compound, space group, case, method, remark, result
Ta3VO10, Pm, at 5 GPa, GLLB-SC, doubtful, effective mass of electrons 2.53 m_e
Sn3SiGe4, P-43m, "+1.6% biaxial strain in the (001) plane, other dimensions held", DFT-PBE, -, average nearest-neighbor distance ⟨d_NN⟩ 2.583 angstrom; min. Si–1NN distance 2.516 angstrom; longest center-to-vertex distance in the Si coordination polyhedron 2.516 angstrom